First-principles data

hybrid DFT (HSE06) run on MgPb3S4 (P3m1) finished: computed Eg^dir = 2.146 eV
hybrid DFT (HSE06) run on scandium ruthenium cobalt carbide ScRuCo2C (P4/mmm, No. 123), biaxially strained by +2% in the (001) plane finished: computed Eg = 0.0 eV
vdW-DF-cx run on intermetallic TiIrMgAl (F-43m, No. 216) finished: cell volume per atom = 15 A^3/atom
HISS run on strontium copper phosphide SrCu4P2 (R-3m, No. 166) finished: cell volume per atom = 16 A^3/atom
BLYP run on intermetallic HfAl2 (Cmmm, No. 65) finished: minimum optical phonon frequency ω_min at the Γ point (imaginary modes negative) = 113.5 cm⁻¹
MS-B86bl run on CaHfN2 (I-42d) finished: electron band mass = 0.46 mₑ
PET-OMat-S (machine-learned potential) run on magnesium beryllium cadmium sulfide Mg2BeCdS4 (R3m, No. 160) finished: c44 = 17.09 GPa, isotropic Poisson ratio (VRH) = 0.348, longitudinal sound speed in the polycrystalline material = 5.457 km/s, transverse acoustic velocity vT in polycrystalline form = 2.632 km/s, Debye characteristic temperature from elastic data = 316.4 K
DFT (PBEsol) run on intermetallic TaTiW8 (P-1, No. 2) finished: formation energy from the elements = -0.1 eV per atom
r2SCAN+rVV10 run on GeBi4STe6 (P-3m1, No. 164) (remark: without LO-TO splitting) finished: highest Γ-point phonon frequency = 214 cm⁻¹
DFT (PBEsol) run on intermetallic BaLa3Pd (Pm-3m, No. 221), constrained to the BaSr3Pd lattice finished: density of states N(E) averaged over approximately EF ± 0.2 eV = 2.398 states/eV per atom
hybrid DFT (HSE06) run on intermetallic Sc4Au3In (R-3m, No. 166), pressurized to 3 GPa finished: minimum optical phonon frequency ω_min at the Γ point (imaginary modes negative) = 24.25 cm⁻¹
DFT (PBEsol) run on Ga3InN4 (R3m) finished: minimum optical phonon frequency ω_min at the Γ point (imaginary modes negative) = 73.90 cm⁻¹
DFT (r2SCAN) run on potassium silver antimonide K3Ag3Sb2 (R-3m, No. 166) (remark: without LO-TO splitting) finished: highest Γ-point phonon frequency = 200 cm⁻¹
DFT (PBEsol) run on Ag2Zn2TeO6 (C2/m, No. 12), pressurized to 4 GPa finished: computed Eg = 0.7 eV
DFT (PBEsol) run on intermetallic NbRh2Zn (I4/mmm, No. 139) finished: density of states N(E) averaged over approximately EF ± 0.2 eV = 0.381 states/eV per atom, mean Fermi speed = 5.692 10⁵ m/s, Voigt–Reuss–Hill shear modulus = 82.58 GPa, Hill-averaged Young's modulus = 221.4 GPa, c11 = 289.6 GPa, c12 = 187.9 GPa
vdW-DF-cx run on CsCl-type BaTe, biaxially strained by -1.5% in the (001) plane finished: E_strain = 5.053 meV atom⁻¹, average in-plane stress (σxx + σyy)/2 (tensile > 0) = -1.557 GPa